{"compound": "a Si vacancy near the interface of SiO2 on relaxed Si0.25Ge0.75(001)", "system": "2.4 Å into the Si0.25Ge0.75 from interface 1, at a site bonded to 2 Ge + 2 Si", "method": "r2SCAN", "remark": "one site in one model; the defect moves or rebonds away from this site; includes a wider rearrangement of the stack; its rebonding leaves an atom further out short of a bond; not converged with the cell's size; the same calculation in HSE06 missed its lab check", "defect transition level (-2/-3) above EV of Si0.25Ge0.75 [eV]": 0.46}